Calculated properties

Within r2SCAN, RbTi3N4 [P63/mmc, #194] is found to have an enthalpy of formation of -1.47 eV/atom.
Within r²SCAN+rVV10, TaSiTe [P4/nmm] is found to have a magnetization M of 0.00 Bohr magnetons per atom.
Pd2GaSn3 [Pcca, #54] was studied in r2SCAN, where its ρ_calc equals 8.65 g cm⁻³, its signed distance to the hull of all other phases (positive above) equals 45 meV/atom, its cohesive energy (E_coh) equals 3.81 eV/atom and its density of states at the Fermi level equals 0.28 per eV per atom.
Lu8Hf3Se18 [C2, #5] was studied in HSE06, where its calculated Eg equals 2.04 eV.
Gd3Al4SiO11N [F222, #22] (site: Gd5) was studied in PBEsol, at the excited state's structure, where its depth of the Ce³⁺ 5d level below the conduction band minimum equals 0.44 eV.
Within G0W0 from r²SCAN (with r²SCAN's spin-orbit coupling added), Cd7Sb2Te4 [C2/c, #15] is found to have a calculated smallest direct gap from G0W0 with spin-orbit coupling of 0.78 eV and a calculated G0W0+SOC direct–fundamental gap difference of 0.00 eV.
Within r2SCAN, Mg2CrVN4 [P2/m, #10] is found to have a magnetization M of 0.00 Bohr magnetons per atom.
Within r2SCAN, Li2SrGeS4 [I-42m, #121] is found to have a rigidity modulus of 25 GPa and an E of 64 GPa.
alpha-NaAlO2 [R-3m] was studied in r2SCAN, where its r2SCAN electronic dielectric constant equals 2.78.
Within r2SCAN, Pb4Ru4O13 [F-43m] is found to have a magnetization M of 0.00 Bohr magnetons per atom.
CaMg5Ni2O8 [I4/mmm] was studied in r²SCAN+U+rVV10, where its bulk elastic modulus equals 168 GPa.
Sc8ThN9 [P-31m, #162] was studied in r2SCAN, where its volume per atom equals 12.1 Å³ per atom.
Within r2SCAN, Zr3Pb2N2 [P-3m1, #164] is found to have a volume per atom of 19.2 Å³ per atom.
Within PBEsol, Ta3IrGe2C [Fd-3m, #227] is found to have a ρ_calc of 14.96 g cm⁻³, a signed distance to the hull of all other phases (positive above) of 31 meV/atom and a density of states at the Fermi level of 0.42 per eV per atom.
Within r2SCAN, LiSrBeO(BO3) [P31c, #159] is found to have a magnetization M of 0.00 Bohr magnetons per atom.
Within r2SCAN, V4WMo3O22 [P1, #1] is found to have an enthalpy of formation of -2.26 eV/atom.